Simulation summary

Formula	Symmetry	Case	Theory	Remark	Result
UBC	Cmcm	(100) surface, 5.4 Å film	PBEsol+SOC	doubtful: it includes the strain energy of another functional's geometry	surface formation energy 3.0 J/m2
Ga2In3P4Sb	Cm, No. 8	-	MACE-MPA-0 (machine-learned potential)	-	average volume per atom 26 Å^3/atom
Co5Ir2Ru3	P3m1, No. 156	-	rev-vdW-DF2	doubtful: it includes the strain energy of another functional's geometry	enthalpy of formation 0.1 eV per atom
aragonite CaCO3(001) surface	Pnma, No. 62	15.9 Å thick layer	r2SCAN+D3(BJ)	-	VBM depth below vacuum 5.3 eV